Computed values

Crystal & Space group & Functional & r2SCAN high-frequency relative permittivity \\
\hline
SrPbF4 & P4/nmm & r²SCAN & 2.67 \\